Q: What does r²SCAN give for LiHfW3S8 (P63/mmc)?
A: The enthalpy of formation is -1.09 eV per atom.

Q: What does r2SCAN (on a learned potential's structures, which DFT didn't relax again where its forces were small, with any size correction from that potential's own relaxations) give for KPaO3 (Pm-3m)?
A: The E<sub>m</sub> (O vacancy, 3D) is 0.66 eV.

Q: What does RPBE give for the (11-20) surface of Pt<sub>2</sub>BiSb (P-6m2)?
A: The DFT-RPBE adsorption energy E<sub>ads</sub> of H is -0.10 eV.

Task: estimate the r²SCAN result for CaCdBe<sub>2</sub>F<sub>8</sub> (I-4m2).
Answer: V/N 11.9 Å³/atom

Q: What does r²SCAN give for Mg5Zn4O9 (Cmc21)?
A: The bulk modulus B is 135 GPa.

Q: What does r2SCAN+rVV10 give for CsTi<sub>9</sub>AlSn<sub>2</sub>Bi<sub>4</sub> (P-6m2)?
A: The V/N is 24.1 Å³/atom.

Task: estimate the r2SCAN+D4 result for Bi<sub>3</sub>Te<sub>4</sub> (R-3m).
Answer: V/N 34.8 Å³/atom

Task: estimate the GGA-PBEsol result for the (01-18) surface of HfTi<sub>3</sub>C<sub>4</sub> (R-3m).
Answer: work function φ 4.52 eV

Task: estimate the GGA-PBEsol result for WRe<sub>4</sub>C<sub>3</sub> (P-6m2).
Answer: V/N 11.1 Å³/atom

Task: estimate the r²SCAN result for TiBeGe (P63/mmc).
Answer: mean E<sub>vac</sub> for a set of vacancies 1.05 eV

Task: estimate the HSE06 result for Al5O6(AsO4) (Pmn21).
Answer: computed minimum direct band gap 5.75 eV

Task: estimate the r2SCAN+rVV10 result for Zn (R-3m).
Answer: particle elongation (Gibbs–Wulff construction) 1, flatness of the crystal's equilibrium form 1.52, largest {hkl} Wulff area fraction 35 %, weighted surface energy of the Wulff shape 0.83 J m⁻², ΔE<sub>f</sub> (5 nm particle) 0.107 eV per atom and equilibrium crystal shape (ECS) sphericity Ψ 0.89
Experimentally, Zn (P63/mmc) has a mean surface energy of 0.83 J/m² (at melting point).

Task: estimate the r²SCAN result for NaLi<sub>4</sub>CuAs<sub>2</sub> (Cc).
Answer: V/N 16.1 Å³/atom

Task: estimate the r2SCAN+rVV10 result for Ta<sub>21</sub>Se<sub>5</sub>S<sub>4</sub> (P4).
Answer: crystal density 13.42 g/cm³, formation energy with respect to competing phases 85 meV atom⁻¹, cohesive energy of the solid 7.19 eV per atom and D(E<sub>F</sub>) 0.44 per eV per atom

Task: estimate the HSEsol result for Na<sub>20</sub>Ag<sub>4</sub>PbGe<sub>7</sub>Se<sub>28</sub> (P1).
Answer: enthalpy of formation -0.82 eV per atom

Q: What does r²SCAN give for Zr7N8 (P-1)?
A: The net spin moment is 0.00 Bohr magnetons per atom.

Task: estimate the HSE06 result for Mg<sub>5</sub>In<sub>4</sub>Ga<sub>4</sub>Se<sub>17</sub> (I-4).
Answer: computed band gap E<sub>g</sub> 2.36 eV

Task: estimate the derived from HSE06, and from the study of doping limits (r2SCAN+rVV10, against HSE06's band edges) result for SiAs4Se8 (F-43m).
Answer: energy difference between the n-type and p-type doping limits 0.74 eV

Q: What does DD-RSH-CAM give for alpha-sodium aluminum dioxide (R-3m)?
A: The computed lowest direct band-to-band transition energy minus band gap in DD-RSH-CAM is 0.00 eV.

Q: What does r²SCAN give for Rb<sub>2</sub>Ba<sub>4</sub>Ti<sub>2</sub>O<sub>9</sub> (I4/m)?
A: The V/N is 19.1 Å³/atom.

Task: estimate the r2SCAN+rVV10 result for ilmenite-type lithium metatantalate (R-3).
Answer: bulk modulus B 98 GPa
As measured, LiTaO3 (trigonal, R3c) has a bulk modulus of 126.36 GPa (298 K, Hill average of measured adiabatic single-crystal elastic constants).

Task: estimate the rev-vdW-DF2 result for Ga<sub>6</sub>SbBr<sub>6</sub>Cl<sub>5</sub> (C2).
Answer: V/N 30.7 Å³/atom

Task: estimate the DD-RSH-CAM with spin-orbit coupling result for Sr<sub>3</sub>CaNb<sub>4</sub>Si<sub>2</sub>O<sub>14</sub> (P2<sub>1</sub>).
Answer: computed lowest direct band-to-band transition energy minus band gap in DD-RSH-CAM 0.05 eV

Q: What does GGA-PBEsol give for MgPd<sub>5</sub>Te (P4/mmm)?
A: The G is 55 GPa and the Young's modulus of elasticity is 146 GPa.